Calculated properties

[LDA] Ta4SnC2As [P-6m2]: formation energy = -0.6 eV/atom
[GGA-PBEsol] YAl3Si2O10 [Pnn2]: formation energy = -3.0 eV/atom
[HSE] Na2Mg2PAs [P4mm] (remark: doubtful: it includes the strain energy of another functional's geometry): formation energy = -0.7 eV/atom
[GGA-PBEsol] Zr6Sn2O [Fm-3m]: formation energy = -0.9 eV/atom